Simulation summary

1. Fe1 Ni1 Si2 Zr1 (I4̄m2): r2SCAN+SOC orbital moment of Zr with magnetisation in the [1 0 0.13] direction -0.003 Bohr magnetons, orbital moment of Fe with magnetisation in the [1 0 0.13] direction 0.034 Bohr magnetons, Zr orbital moment for magnetization along the b axis 0.000 Bohr magnetons, Fe orbital moment for magnetization along the b axis 0.035 Bohr magnetons
2. CsGeVI6 (C2): r2SCAN+SOC orbital moment of V with magnetisation in the [−0.07 0 1] direction -0.087 Bohr magnetons
3. Cr3 Mn1 Na4 Se8 (R3̄m): r2SCAN+SOC Mn orbital moment for magnetization along the c axis 0.019 Bohr magnetons, Cr orbital moment for magnetization along the c axis 0.002 Bohr magnetons, Mn orbital moment for magnetization along the a axis 0.016 Bohr magnetons, Cr orbital moment for magnetization along the a axis -0.001 Bohr magnetons
4. Ca1 Cu1 Gd1 S1 Se2 (Cmcm): r2SCAN+SOC Gd orbital moment for magnetization along the a axis 0.022 Bohr magnetons, Gd orbital moment for magnetization along the b axis 0.022 Bohr magnetons